Calculated properties

intermediate of the gas-phase silylation Pt(CH3)2(cod) + SiH2Cl2 → Pt(SiHCl2)(CH3)(cod) + CH4, singlet, whose only reacting bonds are the old Pt-C and the new Pt-Si; cod: 1,5-cyclooctadiene by ωB97X-D3(BJ) -> Pt–C distance (bond broken in the reaction) 2.08 angstrom, MBO of the Pt–C bond that breaks in the reaction 0.91, H–Si distance (bond broken in the reaction) 2.69 angstrom, MBO of the H–Si bond that breaks in the reaction 0.06, platinum–silicon distance for the bond that the reaction forms 2.27 angstrom, Pt–Si Mayer BO (bond made in the reaction) 0.88